Calculated properties

formula; symmetry; system; lab value; theory; remark; result
NiSiAs; F-43m, #216; -; -; DFT-PBE; -; heat of formation -0.08 eV per atom
CaMgSn2; P4/mmm; -; -; optB88-vdW; -; heat of formation -0.48 eV per atom
W2GeSi3; I41md; -; -; DFT-r2SCAN; -; calculated bandgap 0.00 eV
Sn2CSiO8; Cmmm, #65; -; -; MACE-MPA-0 (machine-learned potential); without LO-TO splitting; highest phonon wavenumber at q = 0 (without LO–TO splitting) 2356 cm-1
AlB5N6; Cm; -; -; DFT (LDA); -; "shortest N–X distance (X in the first shell) 1.489 angstrom; longest center-to-vertex distance in the N coordination polyhedron 1.816 angstrom"
CuGaBr4; C2/m, #12; under uniaxial strain of -0.5% in the [010] direction; -; PBE+D3(BJ); -; "lattice parameter b 3.734 angstrom; unit-cell edge length c 6.485 angstrom; theoretical density 5.086 g/cm³; average distance from each atom to its closest neighbor 2.562 angstrom; shortest Cu–X distance (X in the first shell) 2.638 angstrom; longest center-to-vertex distance in the Cu coordination polyhedron 2.641 angstrom"
WMoTe4; Pmmn; +1.5% uniaxial strain along [001]; -; DFT-PBE; doubtful; electron effective mass m* 0.63 m₀
1T-platinum disulfide; P-3m1, #164; -; -; vdW-DF-C09; doubtful: it relaxed to a cell whose proportions differ from the given one's by over 8%; "Voigt–Reuss–Hill shear modulus 48.92 GPa; modulus of elasticity (Hill average) 117.7 GPa; C11 228.9 GPa; C12 69.59 GPa; C13 42.99 GPa; C33 41.93 GPa"
AgCuCl2; R-3m; -; -; PET-MAD-S 1.6 (machine-learned potential); -; atomic volume 18.6 Å^3/atom
Zr4CN3; R-3m, #166; -; -; DFT-PBEsol; -; density of states N(E) averaged over approximately EF ± 0.2 eV 0.299 states/eV per atom
Ni; Fm-3m; -; bulk modulus 177.3 GPa (293 K, unmagnetised, soft); DFT-PBE; -; bulk modulus B 197 GPa
ordered NbW0.5Mo0.5S4; Pmm2, #25; +2% biaxial strain parallel to (010), zero out-of-plane strain; -; r²SCAN+D3(BJ); -; "average distance from each atom to its closest neighbor 2.431 angstrom; shortest W–X distance (X in the first shell) 2.414 angstrom; longest center-to-vertex distance in the W coordination polyhedron 2.436 angstrom"